DFT results

rhombohedral CsPbH₃ (space group R3m) by r²SCAN → G-modulus 3 GPa, Young's modulus of elasticity 9 GPa
rhombohedral ZnGaPS (space group R3m), temperature: 300, grain: 20 by r²SCAN → lattice contribution to the c-axis thermal conductivity at room temperature from Boltzmann transport theory at the r2SCAN level 32.49 W/m·K
rhombohedral ZnBe₁₅O₁₆ (space group R3m), temperature: 300 by r²SCAN → isotopically pure average lattice thermal conductivity at room temperature (r2SCAN, BTE) 142.23 W/m·K, τ_4ph⁻¹/τ_tot⁻¹ for heat-carrying modes (r2SCAN-BTE, T = 300 K) 4.3 %, MFP below which phonons contribute 50% of κ_lat at room temperature (r²SCAN, BTE) 63.0 nm
rhombohedral NdHf₃F₁₅ (space group R3m) by r²SCAN → formation enthalpy -4.17 eV per atom
tetragonal HfZn₂In (space group P4/mmm) by r²SCAN → G-modulus 65 GPa, Young's modulus of elasticity 162 GPa
hexagonal Ni₂Si by G₀W₀@r²SCAN → hot-electron lifetime at 2 eV (G0W0) 8.5 fs, G0W0 electron inelastic scattering length at 2 eV 5.7 nm, G0W0 electron inelastic scattering length at 5 eV 2.2 nm, G0W0 quasiparticle lifetime of holes 2 eV below the Fermi level 3.7 fs, hole λ_inel (2 eV, G₀W₀) 0.5 nm
monoclinic TiWMoO₈ (space group P2₁) by r²SCAN+rVV10 → V/N 11.5 Å³/atom
ZnGe2Se (space group R3m) by HSE → calculated minimum direct band gap 1.45 eV
LaInN2 (space group I-42d) by r²SCAN → density 6.32 g cm⁻³, ΔE vs. competing phases 100 meV per atom, cohesive energy E_c 4.69 eV per atom
tetragonal CaCu₂O₄ (space group I4₁/a) by r²SCAN → V/N 10.9 Å³/atom
Si2OBr6 (space group Pa-3) by HSE → calculated VBM–CBM gap 5.78 eV
LaAcAl2O6 (space group Fm-3m) by r²SCAN → bulk elastic modulus 207 GPa
orthorhombic BaN₄ (space group Pnma), wavelength: 532, thickness: 10 by r²SCAN → solar-weighted absorptance of a planar surface 43 %, daylight transmittance at a film thickness of 10 nm 86 %, hyperbolic window width ΔE 0.00 eV, difference in %R between polarizations (λ = 532 nm) 23 points
tetragonal In₂WO₆ (space group P4₂/mnm), temperature: 300 by Boltzmann equation in PET-MAD, on a structure that the potential relaxed and DFT didn't → proportion of lattice thermal conductivity due to interband phonon tunnelling at room temperature (Boltzmann transport, machine-learned interatomic potential) 4.46 %, proportion of heat-carrying phonon scattering due to 4-phonon interactions at room temperature (Peierls-Boltzmann equation, machine-learning force field) 5.6 %, mean free path above which phonons carry half of the heat at room temperature (Boltzmann transport, machine-learned potential) 34.3 nm, MLIP lattice thermal conductivity in the a direction at room temperature from the phonon BTE 12.64 W/m·K, lattice thermal conductivity κ_b at room temperature from BTE calculations with an ML potential 12.64 W/m·K, lattice thermal conductivity along the c axis at room temperature (BTE, MLIP) 11.11 W/m·K
orthorhombic TlCu₂SbS₄ (space group C222₁) by HSE → formation enthalpy -0.30 eV per atom
rhombohedral Mg₄MnO₅ (space group R3̄m) by r²SCAN+U → r2SCAN+U BTE phonon MFP at 50% thermal conductivity accumulation at room temperature 11.7 nm, 4-phonon to total scattering rate ratio τ_4ph⁻¹/τ_tot⁻¹ for heat-carrying modes (phonon BTE, r2SCAN+U, 300 K) 10.1 %
cubic CuMn₃Se₄ (space group P4̄3m) by r²SCAN (remark: the magnetic order is undecided) → magnetization M 1.75 μ_B/atom
KNa2Au2 (space group P42/mnm) by a learned potential, on a structure that the potential relaxed and DFT didn't → equilibrium volume V_0 from ML force field relaxation only (no DFT relaxation) 25.65 Å³/atom, E_f (MLIP energy and geometry, not DFT-relaxed) -0.120 eV per atom, ΔE_MLIP vs. competing phases (MLIP-relaxed, not DFT-relaxed) 56 meV per atom
Ba2AuSn16 (space group Fd-3m) by r²SCAN → G-modulus 16 GPa, Young's modulus of elasticity 43 GPa
monoclinic V₂W₃O₁₄ (space group P2₁/m) by r²SCAN+U → magnetization M 0.00 μ_B/atom
orthorhombic Hg₂Zn₃S₅ (space group Imm2) by r²SCANh → clamped-ion dielectric permittivity ε(∞) 6.18, wavenumber of the lowest optical phonon at the Γ point 28 1/cm, highest optical phonon frequency for q → 0 including the nonanalytic term 335 1/cm
orthorhombic HfTiAl₅Si(112) surface (space group Pmm2) by r²SCAN → surface formation energy 1.56 J/m²
RbKAs (space group R-3m) by r²SCAN → density 3.09 g cm⁻³, ΔE vs. competing phases 22 meV per atom, cohesive energy E_c 1.96 eV per atom
orthorhombic Sr₂CuO₃ (space group Immm) by r²SCAN+U with independent particles and r²SCAN+U's gap, at long wavelengths → independent-particle birefringence Δn in the long-wavelength limit 0.656, long-wavelength refractive index (IPA) 2.28